Simulation summary

At the optB86b-vdW on r2SCAN geometries level, Pd migration by the vacancy mechanism in OsAl (space group Pm-3m) (on Al's site, paired with a vacancy of Al) (remark: not checked against measurements; a lower, disordered structure isn't counted; in the lowest pair an atom of Os has filled the Al vacancy and left its own site empty) shows an Eb(solute–vacancy), with Eb > 0 for attraction of 0.47 eV.

According to transition-state theory on rev-vdW-DF2//r2SCAN+rVV10, the reaction NH2N(CH3)2(g) → NH2* + N(CH3)2* (dissociative adsorption; NH2 goes to the In rest atom and N(CH3)2 to the In adatom) at an adatom and the nearest rest atom (bare In and bare In) on clean InN(0001) 2x2, In adatom model (1.30 nm² surface cell) (remark: r2SCAN+rVV10 missed its lab check on barriers; its electronic state is in doubt) has a common logarithm of the barrier-crossing frequency per free site, in s⁻¹, from the gas at 1 Torr and 400 °C of 4.7, a common logarithm of the barrier-crossing frequency per free site, in s⁻¹, from the gas at 1 Torr and 550 °C of 4.0 and a common logarithm of the barrier-crossing frequency per free site, in s⁻¹, from the gas at 1 Torr and 700 °C of 3.6.

At the DFT (r2SCAN) level, a Ga atom (bonded to 5 O at 1.86 to 2.07 Å) in amorphous In-Ga-Zn oxide (In:Ga:Zn = 2:1:2) (defect-free, quenched sample 5) (remark: such values missed their lab check; a learned potential made the glass) shows a ⁷¹Ga NMR quadrupolar coupling parameter C_Q of -9.7 MHz and an EFG tensor asymmetry of 0.11.

At the hybrid DFT (HSE06) level, selenium on the sulfur site in wurtzite cadmium(II) sulfide (μi = μi(pure element) for every species) (remark: not checked against measurements) shows an E_form (EF at midgap) of 0.12 eV, a thermodynamically stable charge state at EF = E_VBM + Eg/2 of 0.00 e and a formation energy at the VBM for charge state 0 of 0.12 eV.

At the harmonic transition-state theory on RPBE//rev-vdW-DF2 level, the reaction NH3* → NH2* + H* on Mo(321) precovered with 6.3 I per nm² (1.11 nm² cell) (remark: the barrier may be too high, as the path starts above the reactants' lowest state; the layer rearranges into a higher form than its reference, and a lower one may exist) shows a 200 °C forward rate constant, log10(k/s⁻¹) of -0.7, a 300 °C forward rate constant, log10(k/s⁻¹) of 1.5, a 400 °C forward rate constant, log10(k/s⁻¹) of 3.0 and a lg(k_rev/s⁻¹) at 300 °C, site-normalised, unit coverages of -2.9.

According to LAK on r2SCAN geometries, an O atom (bonded to 2 In, 1 Ga and 1 Zn; 2.53 Å from the defect) at an O vacancy holding one H (charge -1; as H on metal; the missing O was bonded to 2 In and 2 Zn; nearest metals Zn at 1.7 Å, In at 1.9 Å, Zn at 2.2 Å, In at 2.4 Å and Zn at 3.3 Å) in amorphous mixed oxide of indium, gallium and zinc in the atomic proportions 3:1:1 (remark: such values missed their lab check; a learned potential made the glass; it may ionize in a larger cell; metals trap two of the electrons, and in HSE06 such forms are almost never as stable as charge +1) has a ¹⁷O C_Q of -1.23 MHz.

At the hybrid DFT (HSE06) level, a P vacancy near the interface of Al2O3 on In-terminated InP(001) (2.0 Å into the InP from interface 1, the upper cation-terminated (001) face of InP against Al2O3, at a site bonded to 4 In) (remark: one site in one model; one charge is only metastable; includes a wider rearrangement of the stack; this method missed its lab check; includes rebonding) shows a total mass-weighted displacement, +3/+1 of 31.0 amu^½ Å.

According to RPBE on rescaled r2SCAN geometries, S trapped at a vacancy in Al (space group Fm-3m) (S next to 9 Al, including the vacancy's formation, S taken from S2 gas) (remark: not checked against measurements) has a heat of solution without zero-point correction of 0.26 eV and a solution energy including r2SCAN zero-point energy of 0.26 eV.

At the HSE06 (partly with r2SCAN force constants) + T-matrix and Boltzmann transport level, iron on the gallium site in beta-gallia (octahedrally coordinated Ga site, +1 charge state, spin with 2 unpaired electrons, without carrier scattering, 1e20 cm⁻³ defects, axis convention b < c < a) (remark: the same calculation in r2SCAN missed its lab check on dopants that give free carriers; the defect's scattering is probably a little low; leaves out scattering by the defect's spin or reorientation; the change in the bonds probably reaches beyond the atoms calculated) shows a κph (∥ a, 300 K) of 11.8 W/mK, a lattice thermal conductivity along the b axis at 300 K of 18.8 W/mK and a phonon thermal conductivity normal to the (001) plane at 300 K of 15.8 W/mK.

According to HSE06 on r2SCAN geometries, a Ga atom (bonded to 4 O; 3.30 Å from the defect) at an O vacancy (charge 0; the missing O was bonded to 1 In and 2 Ga; nearest metals Ga at 1.3 Å, Ga at 1.8 Å, In at 2.4 Å, Ga at 3.3 Å and Ga at 3.6 Å) in amorphous In-Ga-O with In:Ga = 1:5 (remark: such values missed their lab check; a learned potential made the glass) has a ⁷¹Ga NMR quadrupolar coupling parameter C_Q of -20.4 MHz.

According to DFT (r2SCAN), C on B's site next to Mg on B's site in h-BN (space group P63/mmc) (at the measured lattice, charge 0, atom: N with 1 C at 1.30 Å, 1 B at 1.44 Å and 1 Mg at 1.94 Å, 1.3 Å from the defect) has a QTAIM atomic charge of N in the ground state of -1.78 e and a change in N Bader charge relative to the perfect crystal of 0.44 e.

According to HISS, Ca on Hf's site next to interstitial H in monoclinic HfO2 (space group P21/c) (net spin 1 μB at charge +2 and 0 μB at charge +1) (remark: the same atoms are lower as another defect; such values missed their lab check) has a vertical emission energy for radiative capture of an electron by the defect in charge state +2 of 4.33 eV.

According to PBEsol on r2SCAN+rVV10 geometries, SrZrO3 perovskite (1 Al replacing Zr, 1 H interstitial, 8-f.u. cell) (most stable configuration found, fully relaxed, P1 symmetry, pseudocubic a ≤ b ≤ c) (remark: this method missed its lab check) has a high-frequency dielectric constant along a of 4.60, an optical dielectric constant along the b axis of 4.43 and an ε∞ along c of 4.59.

According to DFT-PBEsol, Mo randomly substituted for Ti in titanium disilicide (space group #70) (2.9 defects per 100 lattice sites, i.e. 9% of the Ti sublattice) has a d_min(Mo–Mo) of 3.19 Å, a d_min(Mo–Ti) of 3.16 Å, a d_min(Mo–Si) of 2.53 Å, a d_min(Ti–Ti) of 3.15 Å, a d_min(Ti–Si) of 2.52 Å and a d_min(Si–Si) of 2.49 Å.

At the optB88-vdW on rev-vdW-DF2 geometries level, an ordered monolayer of the phosphonic acid C11H23O3P (R-PO(OH)2 → RPO3H* + ½ H2, R = undec-10-enyl) on uncoated TiN(100) substrate (surface density 3.2 molecules per nm², 2 in each cell) (remark: not checked against measurements) shows a per-molecule reaction energy ΔEr (from the uncoated surface and gaseous reactant, ΔEr < 0 favorable) of -4.31 eV.

According to DD-PBE0 on HSE06 geometries, the zinc–vacancy complex (Zn_{Al}–Vac_{O}) in alpha-aluminium oxide (charge 0, spin 1/2, about C1 symmetry, nucleus: O with 3 Al at 1.80 to 1.94 Å and 1 Zn at 2.17 Å, 2.17 Å from the atom with the most spin) (remark: the sign means little, as η is near 1) has a ¹⁷O CQ of 2.76 MHz.